Computed values

DFT (r2SCAN) predicts that the bound F–vacancy pair, with the vacancy on the B site, in niobium diboride (NbB2) in No. 191 (F next to 1 B) (remark: the real crystal is probably full of vacancies, unlike this ideal one) has a closest F-B contact of 1.46 Å and an off-center displacement of F from the vacancy at the nearest ideal B site of 0.81 Å.